Computed values

crystal & space group & theory & result \\
\hline
FePt2Cd & P4/mmm & PBEsol & longitudinal speed of sound in a polycrystal 4.326 km/s; transverse speed of sound in a polycrystal 2.169 km/s; elastic Debye temperature 293.5 K \\
MgPbCdZnTe$_{4}$ & P2/m & r2SCAN & volume 29 Å³ per atom \\